Calculated properties

When the N-vacancy pair (N(P)–V(P)) in InP (indium phosphide) (charge 0, spin 1/2, about C1 symmetry, nucleus: In with 1 N at 2.23 Å and 3 P at 2.58 to 2.59 Å, 3.72 Å from the atom with the most spin) is calculated with r2SCAN on HSE06 geometries (remark: this charge is never the stable one; the isotropic part lacks core polarization; in a test radical the isotropic part was over 25% off the all-electron value), the isotropic ¹¹⁵In hyperfine coupling a is 193 MHz and the axial ¹¹⁵In hyperfine coupling b (A∥ = a + 2b) is 8.42 MHz.

We ran r2SCAN on HSE06 geometries on a Pb atom occupying a Hf lattice site (Pb(Hf)) in monoclinic HfO₂ (P2₁/c, No. 14) (charge -1, spin 1/2, about C1 symmetry, nucleus: Pb with 7 O at 2.16 to 2.46 Å, part of the defect and with the most spin) (remark: this charge is never the stable one; the isotropic part lacks core polarization) and found that its isotropic ²⁰⁷Pb hyperfine coupling a is 42512 MHz and its axial ²⁰⁷Pb hyperfine coupling b (A∥ = a + 2b) is 25.3 MHz.

We ran r2SCAN+rVV10 on Zr(NEtMe)4 adsorbed on hydroxylated β-Ga2O3(010), with 5.8 terminal OH and 5.8 bridging OH per nm² (molecularly adsorbed at 0.49 per nm²) (remark: not checked against measurements; at best metastable, as a reacted form is lower in r2SCAN+rVV10) and found that its adsorption energy (negative if bound) is -1.66 eV.

We ran HSE06 on V_O near the interfaces of a Hf₀.₅Zr₀.₅O₂/SiO₂ bilayer on Si(001) (2.1 Å into the amorphous SiO2 from interface 2, the first interface of SiO2 with Hf0.5Zr0.5O2, at a site bonded to 2 Si) (remark: one site in one model; a metastable level; includes a wider rearrangement of the stack; not converged with the cell's size; this method missed its lab check) and found that its mass-weighted displacement ΔQ between the charge states (+2/+1) is 3.8 amu^½ Å.

We ran DD-PBE0 on HSE06 geometries on the Nb-Sc pair (Nb(Zr)–Sc(Zr)) in monoclinic O₂Zr (P2₁/c, No. 14) (charge -1, spin 1/2, about C1 symmetry, nucleus: Nb with 7 O at 1.96 to 2.31 Å, part of the defect and with the most spin) and found that its net spin on the atom (in its Voronoi cell) is 0.758 electrons.

When one H trapped in an O vacancy in amorphous SnO₂ (averaged over 8 sites, each with 3 Sn neighbours) is calculated with HSE06 (remark: a learned potential made the glass; not checked against measurements; the RPA puts such levels lower in energy; some of its traps are shallow in r2SCAN, and may ionise in a larger cell; at some sites another trap is over 1 eV lower), the transition level below conduction band (+1/-1) is -0.98 eV.

When the Ga-N pair (Ga(Al)–N(O)) in sapphire (Al₂O₃) (charge 0, spin 1/2, about C1 symmetry, nucleus: Ga with 1 N at 1.89 Å and 5 O at 1.90 to 2.09 Å, part of the defect, 1.89 Å from the atom with the most spin) is calculated with DD-PBE0 on HSE06 geometries, the quadrupole coupling eQVzz/h of ⁶⁹Ga is -24.6 MHz and the net spin on the atom (in its Voronoi cell) is 0.003 electrons.

We ran DD-RSH-CAM on a Pd interstitial (Pdᵢ) in ZnTe (zinc telluride) and found that its distance from the Pd atom to its nearest neighbour, Zn (charge +1) is 2.74 Å and its distance from the Pd atom to its nearest neighbour, Zn (charge 0) is 2.55 Å.

We ran r²SCAN on a Ga atom (bonded to 4 O at 1.79 to 1.90 Å) in amorphous In-Ga-Zn oxide (In:Ga:Zn = 1:2:1) (defect-free, quenched sample 8) (remark: such values missed their lab check; a learned potential made the glass) and found that its quadrupole coupling C_Q of ⁷¹Ga is 11.1 MHz and its field-gradient asymmetry η is 0.24.

When InGaZnO4 (R3m) with Sc on 11.1% of the Zn sites (1.4×10²¹ cm⁻³) (crystal with Ga and Zn in separate layers, periodic array of neutral dopants, at the undoped r2SCAN lattice, no spin-orbit coupling) is calculated with TASK on r2SCAN geometries (remark: not checked against measurements), the band velocity relative to the undoped band's (corrected for the array's band folding, at the Fermi surface) is 0.99, the spectral weight kept by the unfolded band (at the Fermi surface) is 98 %, the share of the band on Sc (at the Fermi surface) is 0.7 % and the share of the band on the replaced atom before doping (at the Fermi surface) is 0.8 %.

We ran rev-vdW-DF2 on an ordered monolayer of the carboxylic acid C7H5F9O2 (R-COOH → RCOO* + ½ H2, R = 1H,1H,2H,2H-perfluorohexyl) on (111) face of bare aluminum (coverage 2.42 molecules nm⁻², 1 per surface cell) (remark: this kind of calculation missed its lab check) and found that its monolayer thickness (from the uncoated surface's top atom to the molecules', not counting H) is 8.3 Å.

We ran binary-encounter-Bethe (BEB) theory on G0W0 levels//ωB97X-D3(BJ) on gaseous LaH(vinyl)2 (name: hydridodivinyllanthanum) (remark: not checked against measurements) and found that its total electron-impact ionization cross section at 10 eV is 0.880 Å², its total electron-impact ionization cross section at 12 eV is 2.70 Å², its total electron-impact ionization cross section at 15 eV is 5.29 Å², its total electron-impact ionization cross section at 20 eV is 9.20 Å², its total electron-impact ionization cross section at 30 eV is 14.2 Å² and its total electron-impact ionization cross section at 50 eV is 17.8 Å².

When a V_As centre in the near-interface region of Al₂O₃ on cation-terminated In₀.₅Ga₀.₅As(001) (7.9 Å inside In₀.₅Ga₀.₅As from interface 1, the cation-terminated top In₀.₅Ga₀.₅As (001) surface capped by Al₂O₃) is calculated with TASK (remark: one site in one model; a metastable level in HSE06; the same calculation in HSE06 missed its lab check), the transition level above valence band of In0.5Ga0.5As (+1/0) is 0.62 eV and the transition level above valence band of In0.5Ga0.5As (0/-1) is 0.64 eV.

When Al(dmap)I2 adsorbed on Al-terminated NiAl(100) (dmap: 1-dimethylamino-2-propoxide) is calculated with rev-vdW-DF2 (remark: some starts fell apart, so it may be short-lived), the C-O bond length within the adsorbate is 1.46 Å, the longest C-N bond length within the adsorbate is 1.51 Å and the longest Al-I bond length within the adsorbate is 2.83 Å.

When a polar Pca2_1 HfO₂(111) slab between the (0001) faces of two ruthenium electrodes shorted together (6 cation planes thick, hcp Ru strained to fit the film, abrupt single-domain model, polarization counted from cubic fluorite, with 1/2 O removed for each outermost cation at its top interface, polarized away from the top interface, at the interface that the polarization points toward) is calculated with r2SCAN+rVV10 (remark: not checked against measurements), the distance from the film's outermost cations to the electrode's first plane is 2.79 Å, the buckling of the electrode's first plane is 0.16 Å, the Bader charge of the nearer half of the electrode is -0.86 e/nm², the mean Bader charge of the film's outermost O is -1.27 e and the greatest height of the film's O beyond its outermost cations is 0.78 Å.

When a Zn atom (bonded to 4 O at 1.96 to 2.03 Å) in amorphous In-Zn mixed oxide with a molar In-to-Zn ratio of 1:3 (quenched, defect-free, sample ID 7) is calculated with r²SCAN (remark: such values missed their lab check; a learned potential made the glass), the quadrupole coupling C_Q of ⁶⁷Zn is -17.3 MHz and the field-gradient asymmetry η is 0.39.